{"compound": "ReSSe", "system": "sheet", "method": "PBEsol", "average nearest-neighbor distance ⟨d_NN⟩ [Å]": 2.419, "out-of-plane distance between the outermost atoms [Å]": 3.385, "unit-cell parameter a [Å]": 3.058, "b lattice parameter [Å]": 5.798, "mean distance between the rhenium site and the 6 closest atoms [Å]": 2.460}
{"compound": "Ga₅AlN₆", "space_group": "R3, #146", "system": "[0001] axis strained by +1%, remaining dimensions unchanged", "method": "r²SCAN", "average nearest-neighbor distance ⟨d_NN⟩ [Å]": 1.929, "shortest Ga nearest-neighbour distance [Å]": 1.946, "distance from Ga to its farthest first-shell neighbor [Å]": 1.971}